Simulation summary

| Formula | System | Functional | Remark | Result |
|---|---|---|---|---|
| InGaZnO4 (amorphous, low density, 4.75 g/cm³) | O atom (neighbours Ga at 1.84 Å (which has 3 O), In at 2.12 Å (5 O), In at 2.13 Å (6 O); 2.94 Å from the defect) at an O vacancy (charge 0; the missing O was bonded to 2 Ga and 1 Zn; nearest metals Zn at 1.3 Å, Ga at 1.6 Å, Ga at 1.7 Å, Ga at 3.5 Å and In at 3.8 Å) | LAK ΔSCF on r²SCAN geometries | not checked against measurements; a learned potential made the glass | O 1s core-level shift (CLS) from the mean O binding energy in the pristine film -0.13 eV |
| α-cristobalite SiO2(101) slab with single (Q3) silanols at a coverage of 4.9 nm⁻² | O atom (in BClHO; bonded to H and B; accepting an H bond from O, donating an H bond to O) of the adsorbed product of the step O-BCl2* + H2O → O-BCl(OH)* + HCl (earlier: BCl3 binds at O-H and loses Cl as HCl), at a coverage of 0.61/nm² | r²SCAN ΔSCF on r²SCAN+rVV10 geometries | not checked against measurements; the product may have lower forms | shift in O 1s core ionisation energy relative to oxygen attached to 2 H in H2O gas -1.13 eV; initial-state component of the O 1s binding energy shift with respect to O coordinated by 2 H atoms in gaseous H2O 0.91 eV; screening contribution to the O 1s binding energy shift with respect to O bound to 2 H atoms in gaseous H2O -2.04 eV |
| SiO2/Si(001) (model 3) | O atom (bonded to 3 Si at 1.76 to 1.88 Å; 2.6 Å from the defect's centre; 1.6 Å into the Si from the interface) at interstitial H (charge +1; 0.5 Å into the amorphous SiO2 from the interface) in a stack | r²SCAN ΔSCF on HSE06 geometries | atoms' shifts narrowly missed their lab check; one small model of the interface; includes a wider rearrangement of the stack; a final state kept from drawing electrons into an empty level; includes this model's interface dipole | ΔBE(O 1s) vs. the interior mean of defect-free amorphous SiO2 0.53 eV |
| amorphous mixed oxide of indium, gallium and zinc in the atomic proportions 4:2:3 | O atom (of a hydroxyl; neighbours In at 2.08 Å (which has 5 O), In at 2.10 Å (6 O); H at 1.013 Å; 1.01 Å from the defect) at interstitial H (charge -1; as a hydroxyl; nearest metals In at 2.6 Å, In at 2.7 Å, In at 2.8 Å, In at 2.8 Å and Zn at 3.1 Å) | r²SCAN ΔSCF | a learned potential made the glass; it may ionize in a larger cell; metals trap two of the electrons, and in HSE06 such forms are almost never as stable as charge +1; includes a lasting rearrangement of the glass; without the cell's charged background, about 0.2 eV higher per unit of positive charge | O 1s core-level shift (CLS) from the mean O binding energy in the pristine film 0.64 eV |
| amorphous In-Ga-Zn oxide (In:Ga:Zn = 2:1:1) | O atom (neighbours Zn at 1.90 Å (which has 4 O), Zn at 2.01 Å (4 O), In at 2.17 Å (5 O), In at 2.25 Å (5 O); 2.56 Å from the defect) at an O vacancy holding two H (charge 0; as two H on metals; the missing O was bonded to 1 In, 1 Ga and 2 Zn; nearest metals In at 1.9 Å, Ga at 2.0 Å, Zn at 2.1 Å, Zn at 2.2 Å and Zn at 3.6 Å) | HSE06 ΔSCF on r²SCAN geometries | not checked against measurements; a learned potential made the glass | O 1s core-level shift (CLS) from the mean O binding energy in the pristine film 0.12 eV |
| In2O3 in the amorphous phase | O atom (neighbours In at 2.10 Å (which has 6 O), In at 2.12 Å (6 O), In at 2.17 Å (6 O), In at 2.21 Å (5 O)), pristine structure from quench run 1 | LAK ΔSCF on r²SCAN geometries | not checked against measurements; a learned potential made the glass | O 1s core-level shift (CLS) from the mean O binding energy in the pristine film 0.50 eV |
| β-gallia | tungsten dopant on a gallium site, charge +3, on the Ga site with 6 O at 1.94 to 2.07 Å, atom: O with 1 W at 1.94 Å and 3 Ga at 1.95 to 2.26 Å, 1.9 Å from the defect | HSE06 ΔSCF on r²SCAN geometries | such values missed their lab check | O 1s binding energy shift with respect to the corresponding site in the pristine bulk 1.65 eV; O 1s BE shift referenced to the mean over O sites in the pristine host 1.75 eV |
| amorphous In-Ga-Zn oxide (In:Ga:Zn = 1:3:2) | O atom (neighbours Ga at 1.83 Å (which has 4 O), In at 2.16 Å (5 O), In at 2.30 Å (5 O), In at 2.55 Å (4 O); 2.75 Å from the defect) at an O vacancy holding one H (charge -1; as H on metal; the missing O was bonded to 2 In, 1 Ga and 1 Zn; nearest metals Ga at 1.8 Å, In at 1.9 Å, Zn at 2.6 Å, In at 3.0 Å and Ga at 3.6 Å) | r²SCAN ΔSCF | not checked against measurements; a learned potential made the glass; it may ionize in a larger cell; metals trap two of the electrons, and in HSE06 such forms are almost never as stable as charge +1; without the cell's charged background, about 0.2 eV higher per unit of positive charge | O 1s core-level shift (CLS) from the mean O binding energy in the pristine film 0.36 eV |